According to DFT-r2SCAN, an O atom (bonded to 2 In and 2 Zn; 3.95 Å from the defect) at an O vacancy (charge 0; the missing O was bonded to 2 Ga and 1 Zn; nearest metals Ga at 2.1 Å, Ga at 2.4 Å, Zn at 2.6 Å, In at 3.6 Å and In at 3.6 Å) in low-density a-InGaZnO4 model with ρ = 4.75 g·cm⁻³ (remark: such values missed their lab check; a learned potential made the glass) has a ¹⁷O quadrupole coupling constant (C_Q) of 1.98 MHz and an EFG asymmetry parameter η of 0.43.